{"formula": "Ni2O(SO4)", "sg": "C2/m, No. 12", "xc": "r²SCAN+U", "V/N [Å³ per atom]": 12}